Computed values

Crystal  Space group  Case  Theory  Remark  Result
TaWV2C4  P2/m  Mo substituting for W, 1 in 4  HSE  doubtful: it includes the strain energy of another functional's geometry  substitution energy E_sub -0.26 eV
PtNiO2  R-3m  (11-20) surface, 7.1 Å film  GGA-PBEsol  not the ground state; doubtful  spin polarization near the Fermi level 23.68 %